- niobium hemicarbide (space group P3̄m1, trigonal), isolated Se solute atom: r²SCAN enthalpy of dissolution per Se atom 1.32 eV, solution energy of Se referenced to its chemical potential at saturation 3.18 eV, V(cell with one Se solute) − V(pristine cell) 12.4 Å3, E_bind(Se–vac) 0.36 eV
- Zr₅YN₄ (space group C2/m, monoclinic), isolated Se solute atom: r²SCAN enthalpy of dissolution per Se atom -0.99 eV, solution energy of Se referenced to its chemical potential at saturation 2.78 eV, V(cell with one Se solute) − V(pristine cell) 17.7 Å3